underdense amorphous InGaZnO4 of density 5.24 g/cm³, In atom (bonded to 5 O at 2.02 to 2.53 Å), defect-free, quenched sample 3 / LAK on r2SCAN geometries (remark: such values missed their lab check, which had only other elements; a learned potential made the glass) / ¹¹⁵In quadrupolar coupling constant C_Q: -388 MHz